When NbNiPt in I4mm, tetragonal is calculated with r²SCAN, the shear modulus is 71.1 GPa and the E is 194 GPa.
When CoPt2Cu in I4/mmm is calculated with r²SCAN, the V/N is 13 Å³/atom.
We ran r²SCAN with independent particles and HSE06's gap on K2NaAlH6 in Fm-3m, cubic (gap: HSE06, wavelength: 589, thickness: 500) and found that its ion-clamped dielectric constant within the independent-particle approximation (IPA) is 2.98.
When LiRuWO6 in P-31c is calculated with r²SCAN, the net spin moment is 0.0 μ_B/atom.
We ran r²SCAN+U on Y2CrO5 in Pnma and found that its V/N is 13 Å³/atom.
We ran r²SCAN linear response on CsCoFeO4 in I-4 (transition: Curie) and found that its Weiss constant θ from linear-response Jij is -2230 K and its width of the magnon spectrum calculated by linear response is 305 meV.
When K2MnNb6Cl18 in R-3, rhombohedral is calculated with r²SCAN+U (remark: the magnetic order is undecided), the maximum atomic magnetic moment μ_max is 4.55 μB, the saturation magnetization is 0.09 T and the energy change from FM to the most stable non-FM ordering is 0.0 meV per magnetic atom.
When β-strontium bromide in Fm-3m, cubic is calculated with HSE06, the calculated smallest valence-to-conduction band separation at the same k-point is 5.64 eV.